First-principles data

## LiCrGe2O6 (space group C2/c)
r²SCAN+U results
remark: has imaginary modes
softest phonon mode frequency (negative if unstable): -95 1/cm
phonon cutoff frequency: 951 1/cm
zone-center wavenumber ν_LO of the highest longitudinal mode: 949 1/cm

## ZrFeCl₆ (space group C2/c)
r²SCAN+U+rVV10 results
remark: has imaginary modes
softest phonon mode frequency (negative if unstable): -193 1/cm
phonon cutoff frequency: 358 1/cm

## FeThH₆ (space group R3̄m)
r2SCAN results
remark: has imaginary modes
softest phonon mode frequency (negative if unstable): -81 1/cm
phonon cutoff frequency: 1961 1/cm

## VBa₂O₄ (space group Pnma)
r²SCAN+U results
remark: has imaginary modes
softest phonon mode frequency (negative if unstable): -34 1/cm
phonon cutoff frequency: 791 1/cm
zone-center wavenumber ν_LO of the highest longitudinal mode: 791 1/cm

## titanium diselenide (TiSe₂) (space group R3̄m)
r²SCAN+rVV10 results
remark: has imaginary modes
softest phonon mode frequency (negative if unstable): -62 1/cm

## Ni₂MgO₄ (space group Cmcm)
r²SCAN+U results
remark: has imaginary modes
softest phonon mode frequency (negative if unstable): -301 1/cm

## vanadium pentoxide (V₂O₅) (space group Cmcm)
r²SCAN+rVV10 results
remark: has imaginary modes
softest phonon mode frequency (negative if unstable): -37 1/cm
phonon cutoff frequency: 1123 1/cm
zone-center wavenumber ν_LO of the highest longitudinal mode: 1123 1/cm

## K2Mg2Be3F12 (space group P213)
r2SCAN results
remark: has imaginary modes
softest phonon mode frequency (negative if unstable): -22 1/cm
phonon cutoff frequency: 940 1/cm
zone-center wavenumber ν_LO of the highest longitudinal mode: 938 1/cm

## AuS₂O₆F₂ (space group P1̄)
r²SCAN+rVV10 results
remark: has imaginary modes
softest phonon mode frequency (negative if unstable): -38 1/cm
phonon cutoff frequency: 1363 1/cm
zone-center wavenumber ν_LO of the highest longitudinal mode: 1363 1/cm

## K₃CrO₆H₆ (space group R3̄c)
r²SCAN+U results
remark: has imaginary modes
softest phonon mode frequency (negative if unstable): -39 1/cm
phonon cutoff frequency: 3792 1/cm
zone-center wavenumber ν_LO of the highest longitudinal mode: 3792 1/cm

## calcium carbide (CaC₂) (space group Immm)
r2SCAN results
remark: has imaginary modes
softest phonon mode frequency (negative if unstable): -39 1/cm
phonon cutoff frequency: 1935 1/cm

## potassium hexafluororuthenate(V) (KRuF₆) (space group R3̄m)
r2SCAN results
remark: has imaginary modes
softest phonon mode frequency (negative if unstable): -42 1/cm
phonon cutoff frequency: 711 1/cm
zone-center wavenumber ν_LO of the highest longitudinal mode: 704 1/cm

## AlIn₂F₉ (space group P321)
r2SCAN results
remark: has imaginary modes
softest phonon mode frequency (negative if unstable): -56 1/cm
phonon cutoff frequency: 721 1/cm
zone-center wavenumber ν_LO of the highest longitudinal mode: 721 1/cm

## La2AuAs2O (space group C2/m)
r2SCAN results
remark: has imaginary modes
softest phonon mode frequency (negative if unstable): -16 1/cm

## SrGeAs₂ (space group I4̄2d)
r²SCAN+rVV10 results
remark: has imaginary modes
softest phonon mode frequency (negative if unstable): -47 1/cm
phonon cutoff frequency: 298 1/cm
zone-center wavenumber ν_LO of the highest longitudinal mode: 298 1/cm

## sodium tetratungstate (Na₂W₄O₁₃) (space group C2/m)
r2SCAN results
remark: has imaginary modes
softest phonon mode frequency (negative if unstable): -138 1/cm
phonon cutoff frequency: 1025 1/cm
zone-center wavenumber ν_LO of the highest longitudinal mode: 984 1/cm